Calculated properties

We ran r2SCAN on InOsO4 (P21/c) and found that its ρ is 8.64 g/cm3, its energy relative to competing phases is 1 meV per atom and its E_coh per atom is 5.05 eV/atom.
When NbTeSe (R3m) is calculated with optB86b-vdW, the magnetic moment is 0.0 μB per atom.
We ran r2SCAN+rVV10 on a (10-2) slab of Zn3Al2Te6 (C2, No. 5) and found that its surface energy σ is 0.5 J m⁻².
When a (001) slab of KClO4 (Pnma, No. 62) is calculated with r2SCAN+rVV10, the electron affinity (semilocal DFT) is 1.03 eV and the VBM depth below vacuum (semi-local functional) is 7.83 eV.